Simulation summary

crystal  space group  case  functional  remark  Seebeck coefficient at 600 K by DMFT [μV/K]
MnAu7  Fm-3m  double counting: fixed, bands: r2scan, kelvin: 600  r2SCAN+DMFT at 600 K with a fixed double counting, paramagnetic, with an assumed rate for phonons  sensitive to the assumed scattering  44